Compound, Symmetry, Case, Theory, Remark, Result
Zr₂PdH₂(100) slab, "I4/mmm, No. 139", 7.9 Å film, r2SCAN, -, slab thickness between the outermost nuclei 6.684 Å; minimum nearest-neighbour distance 1.953 Å
Rb₂MgFeH₆(112̄0) slab, "P3̄m1, No. 164", 11.9 Å film, HSE06, -, slab thickness between the outermost nuclei 10.94 Å; minimum nearest-neighbour distance 1.628 Å
MgNi₂H₃(110) slab, "Cmce, No. 64", 9.9 Å film, r2SCAN, -, slab thickness between the outermost nuclei 9.313 Å; minimum nearest-neighbour distance 1.574 Å
CsBH₄(001) slab, "F4̄3m, No. 216", 3.6 Å film, HSE06, -, slab thickness between the outermost nuclei 1.435 Å; minimum nearest-neighbour distance 1.231 Å
hexagonal YH3O3, P63/m, "(0001) surface, 8.7 Å film", HSE06, -, slab thickness between the outermost nuclei 8.538 Å; minimum nearest-neighbour distance 0.959 Å
Eu2H3Br, P-3m1, "(11-20) surface, 7.9 Å film", PBEsol, -, slab thickness between the outermost nuclei 6.245 Å; minimum nearest-neighbour distance 2.226 Å
rocksalt NaCl(001) slab, -, 14.0 Å film, r2SCAN, doubtful, slab thickness between the outermost nuclei 11.26 Å; minimum nearest-neighbour distance 2.744 Å
AlTiSiN(101̄0) slab, "P6₃mc, No. 186", 7.4 Å film, r2SCAN, -, slab thickness between the outermost nuclei 7.887 Å
YH₂Cl(112̄0) slab, "P6/mmm, No. 191", 15.2 Å film, r2SCAN, -, slab thickness between the outermost nuclei 14.19 Å; minimum nearest-neighbour distance 2.067 Å
TbH₂O₂Cl(010) slab, "P2₁/m, No. 11", 5.4 Å film, PBEsol, not the ground state, slab thickness between the outermost nuclei 6.101 Å; minimum nearest-neighbour distance 0.970 Å
Co₃Al₂B₂(100) slab, "Cmmm, No. 65", 4.4 Å film, PBEsol, doubtful: the cell's symmetry or starting geometry may have kept it from a lower structure, slab thickness between the outermost nuclei 3.009 Å
KHS(112̄0) slab, "R3m, No. 160", 9.8 Å film, HSE06, -, slab thickness between the outermost nuclei 8.606 Å; minimum nearest-neighbour distance 1.345 Å